Calculated properties

Crystal  Functional  Remark  Thermochemical threshold at 0 K [eV]
the gas-phase dissociative ionization e⁻ + Zr(SMe)4 → Zr(SMe)3 + SMe⁺ + 2 e⁻  ωB97M-V//ωB97X-D3(BJ)  not checked against measurements  12.83